Simulation summary

Formula; Symmetry; Method; States at the Fermi level [per eV per atom]
Sn7Te10; R-3m; r2SCAN+rVV10; 0.48